First-principles data

A surface Ga atom (bonded to 3 O, and to Cl of the adsorbate; level with the adsorbate-free surface's top heavy atom) beside reacted Cl2 (split into Cl (on O) and Cl (on Ga)) on bare β-Ga2O3(010) (coverage 0.73 per nm²) was studied in r2SCAN ΔSCF on r2SCAN+rVV10 geometries (remark: its lab check passed, but had no case like this; the surface is metastable, as it has a lower form; other products may be lower), where its binding energy offset of the gallium 2p3/2 photoemission peak from the substrate's own peak equals 1.05 eV, its initial-state contribution to the substrate-referenced gallium 2p3/2 binding-energy shift equals 1.13 eV and its final-state (screening) contribution to the Ga 2p3/2 binding energy shift from the substrate line equals -0.08 eV.